First-principles data

fcc HPd, type: zinc blende by the RPA on a second structure type (on r²SCAN's orbitals) -> relative energy of the zinc-blende form by the RPA -13 meV per atom, absolute RPA energy difference from the zinc-blende form 13 meV per atom